Simulation summary

| crystal | space group | theory | elastic constant C33 [GPa] | elastic constant C44 [GPa] | elastic constant C66 [GPa] |
|---|---|---|---|---|---|
| C15 TaV2 | - | r2SCAN+D3 | 278 | 28.0 | 28.0 |
| NaCrSi2O6 | C2/c, no. 15 | optB88-vdW | 277 | 67.5 | 96.2 |
| cubic RbBH4 | F-43m, no. 216 | revPBE | 17.7 | 5.0 | 5.0 |
| YbTe | Fm-3m, no. 225 | BLYP | 78.3 | 19.6 | 19.6 |